Computed values

## OH-covered amorphous SiO2 (4.1 nm⁻²), etch step (*O)SiF3 + HF(g) + NH3(g) → *OH + NH3(g) + SiF4(g) (HF breaking the last Si-O back bond, with NH3 as the proton's relay; once the site has reacted with 2 HF), at a site where one Si atom starts bonded to F at 1.56, F at 1.57, F at 1.57, O at 1.60 Å, 1.45 nm² cell
r2SCAN+rVV10 results
remark: not checked against measurements; one patch of a glass that a learned potential made; one site of one small amorphous model; the surface is metastable, as it has a lower form
co-adsorption energy of both molecules before reaction (negative if bound): -1.40 eV
reaction energy (from the separated reactants to the separated products): -0.21 eV
reaction energy (from the separated reactants to the adsorbed products, before desorption): -1.19 eV
desorption energy of both gaseous products: 0.98 eV